First-principles data

We ran DFT-LDA on CaNiGe (space group P4/nmm) and found that its density of states N(E) averaged over approximately E_F ± 0.4 eV is 0.744 states/eV per atom.